Simulation summary

DFT-r2SCAN run on tetragonal CoPtNi2 (space group I4/mmm), substitutional iron impurity at the cobalt site (Fe_Co), 1 of 8 replaced finished: lattice constant a = 3.628 Å, lattice constant c = 7.294 Å, mean distance from the doped site to its 12 nearest neighbours = 2.577 Å, change in volume per atom = 0.413 %
HSE03 run on cubic CaLaAuGe (space group F-43m), neutral boron at an interstitial site (B_i), supercell size: 32 atoms finished: density of states within about 0.4 eV of the Fermi level = 0.320 states/eV per atom
optB86b-vdW run on cubic Cr2FeAl (space group F-43m), (110) surface plane, t_film = 8.0 Å (remark: doubtful) finished: density of states within about 0.2 eV of the Fermi level = 0.898 states/eV per atom, spin polarisation near the Fermi level = -34.12 %, largest spin moment on one atom = 2.452 μB
vdW-DF2 run on monoclinic ordered Ga0.625Al0.375As0.25Sb0.75 (space group Pm), substitutional carbon impurity at the arsenic site (C_As) (next to 2 Al and 2 Ga), 1 of 4 replaced finished: substitution energy = 2.44 eV
DFT-HSE06 run on monoclinic RuSbAs (space group P21/c), (010) surface plane, t_film = 12.8 Å finished: electron affinity = 4.63 eV
PET-OMat-S (machine-learned potential) run on tetragonal AgIn3Sb2Te2 (space group P-4m2), substitutional cadmium impurity at the indium site (Cd_In) (next to 2 Sb and 2 Te), 1 of 12 replaced finished: substitution energy = 0.26 eV
DFT-PBEsol run on monoclinic NbMoGe4 (space group C2/m), substitutional vanadium impurity at the molybdenum site, 1 of 6 replaced finished: density of states within about 0.4 eV of the Fermi level = 0.335 states/eV per atom
DFT-PBEsol run on orthorhombic MnFe14Ge (space group Cmmm), neutral missing iron atom (v_Fe) (site 6 of 6), supercell size: 32 atoms finished: density of states within about 0.4 eV of the Fermi level = 1.053 states/eV per atom, spin polarisation near the Fermi level = 21.31 %, net spin moment of the cell = 58.85 μB, largest spin moment on one atom = 2.366 μB
DFT-PBEsol run on monoclinic MgZnSn3O8 (space group Cm), neutral tin interstitial (Sn_i), 26-atom supercell, referenced to the pure elements finished: formation energy = 3.19 eV
DFT-PBEsol run on monoclinic Hg3HfS2Cl6 (space group P21/c), substitutional iodine impurity at the chlorine site (I_Cl) (site 2 of 3), 1 of 24 replaced finished: lattice constant a = 6.917 Å, lattice constant b = 7.500 Å, lattice constant c = 12.94 Å, mean distance from the doped site to its nearest neighbour = 2.895 Å, change in volume per atom = 1.179 %
DFT-PBEsol run on tetragonal BaCaZn (space group P4/mmm), (110) surface plane, t_film = 5.5 Å finished: work function = 2.62 eV
TASK run on monoclinic MoReS2Se2 (space group Pm), 2D form, 1 layer thick finished: calculated band gap = 0.00 eV
DFT-r2SCAN run on V2OF4 (space group P-1) finished: largest spin moment on one atom = 1.600 μB
SevenNet-l3i5 (machine-learned potential) run on ZrNiSi (space group P63mc) (remark: doubtful: it relaxed to a cell whose proportions differ from the given one's by over 8%; without LO-TO splitting) finished: highest zone-center phonon = 390 cm⁻¹
r2SCAN+D3(BJ) run on trigonal ordered W0.5Mo0.5AsBr (space group P3m1), neutral antisite molybdenum on the tungsten sublattice (Mo_W), supercell size: 24 atoms finished: mean outward shift of the defect site's first shell of neighbours = 0.000 Å, largest shift of a host atom = 0.015 Å
DFT-HSE06 run on MgSn4Te5 (space group C2/m), Pb substituting for Sn (site 2 of 2), 1 in 12 (remark: doubtful: it includes the strain energy of another functional's geometry) finished: substitution energy = -0.43 eV
DFT-r2SCAN run on orthorhombic ordered BaYSb0.5As0.5 (space group Cmcm) finished: density of states within about 0.4 eV of the Fermi level = 1.042 states/eV per atom, energy of mixing from BaYAs and BaYSb in the I4/mmm structure = 16.61 meV/atom
vdW-DF3-opt2 run on orthorhombic IrGaGe2 (space group Cmcm), (110) surface plane, t_film = 3.6 Å (remark: doubtful: it includes the strain energy of another functional's geometry) finished: surface energy = 1.06 J/m²
DFT (LDA) run on InBi (space group Pmmn), (010) surface, 8.5 Å film (remark: doubtful: it includes the strain energy of another functional's geometry) finished: surface energy = 0.60 J/m²
DFT-r2SCAN run on rhombohedral V2Nb3Ta2C7 (space group R3m) finished: formation energy = -0.65 eV per atom
DFT-r2SCAN run on TaAs (space group I41md), Zr substituting for Ta, 1 in 18 finished: calculated gap between filled and empty levels = 0.000 eV
DFT-r2SCAN run on MgPt5Ag2 (space group I4/mmm), (100) surface, 7.9 Å film finished: surface energy = 1.71 J/m²
DFT-PBEsol run on trigonal ordered Mg0.5Hg0.25Zn0.25S (space group P3m1), neutral fluorine at an interstitial site (F_i), 32-atom supercell, referenced to the pure elements finished: formation energy = -2.12 eV
DFT-PBEsol run on tetragonal La2Pd2Te (space group P4/mbm), (100) surface plane, t_film = 11.7 Å finished: mean distance to the nearest neighbour = 2.872 Å, distance between the film's outermost nuclei = 10.00 Å, shortest distance between two atoms = 2.715 Å